Calculated properties

Formula, Space group, Functional, Remark, Enthalpy of mixing ΔH_mix from the I4/m end members In2TeS4 and Tl2TeS4 [meV/atom]
InS4TeTl, "I-4, no. 82", HSE06, doubtful: it includes the strain energy of another functional's geometry, 1.388